Au₂GaTi₃ (P4/mmm)
functional: PET-OMAD-S (machine-learned potential)
lowest optical phonon at the zone centre (negative if imaginary): 64.10 cm⁻¹

W2P3 (P-6m2)
functional: r²SCAN
lowest optical phonon at the zone centre (negative if imaginary): 114.1 cm⁻¹

PtSr₂Zn₃ (R3̄m)
functional: GGA-PBEsol
lowest optical phonon at the zone centre (negative if imaginary): 68.87 cm⁻¹

A15 PtV₃, +2.4% equibiaxial strain in (001), other strain components zero
functional: CHGNet 0.3.0 (machine-learned potential)
lowest optical phonon at the zone centre (negative if imaginary): -32.14 cm⁻¹

In₅NP₄ (R3m), -3% uniaxial strain parallel to [0001]
functional: r²SCAN
lowest optical phonon at the zone centre (negative if imaginary): 37.17 cm⁻¹

Al₂N₃Sc (Cmc2₁)
functional: GGA-PBEsol
lowest optical phonon at the zone centre (negative if imaginary): 107.2 cm⁻¹
mean lattice thermal conductivity at 300 K: 59.85 W/(m K)
mean lattice thermal conductivity at 300 K with a single isotope of each element: 59.88 W/(m K)

Mo3Cr (Immm), +2% biaxial strain in the (001) plane
functional: GGA-PBEsol
lowest optical phonon at the zone centre (negative if imaginary): 136.2 cm⁻¹

Ba₂CaMgSe₄ (P2/m)
functional: SevenNet-l3i5 (machine-learned potential)
lowest optical phonon at the zone centre (negative if imaginary): 49.93 cm⁻¹

IrSF (P3m1), at 2 GPa
functional: SevenNet-l3i5+D3(BJ) (machine-learned potential)
lowest optical phonon at the zone centre (negative if imaginary): 182.5 cm⁻¹

AgH₆InRu (P312)
functional: r²SCAN
lowest optical phonon at the zone centre (negative if imaginary): 66.93 cm⁻¹
mean electronic relative permittivity: 7.502
long-wavelength refractive index (mean over directions): 2.739

Be₂LiNaSb₂ (P3̄m1)
functional: PET-OMat-S (machine-learned potential)
lowest optical phonon at the zone centre (negative if imaginary): 47.48 cm⁻¹

InGa2Al2As5 (I-4m2), +3% uniaxial strain along [110], other dimensions held
functional: SevenNet-0 (machine-learned potential)
lowest optical phonon at the zone centre (negative if imaginary): 49.87 cm⁻¹

GaMgYZn₂ (I4̄m2), lattice parameters set to MgYZn₂Pb values
functional: HSEsol
lowest optical phonon at the zone centre (negative if imaginary): 67.69 cm⁻¹

Te2Se (P63mc), at 3 GPa
functional: rVV10
lowest optical phonon at the zone centre (negative if imaginary): 30.28 cm⁻¹

CrSn₄ (Im3̄m)
functional: GGA-PBEsol
lowest optical phonon at the zone centre (negative if imaginary): -26.36 cm⁻¹

HfMoPtS6 (P3m1)
functional: rVV10
lowest optical phonon at the zone centre (negative if imaginary): 23.86 cm⁻¹